DFT results

According to PBEsol, tetragonal GaLiSe2 (I-42d, #122) has a directional harmonic mean hole mass ⟨1/m_h*⟩⁻¹ of 0.429 m_e, an isotropic shear modulus μ (Hill approximation) of 17.03 GPa, a Young's modulus (Voigt–Reuss–Hill average) of 44.57 GPa, a C11 of 54.39 GPa and a C12 of 25.74 GPa.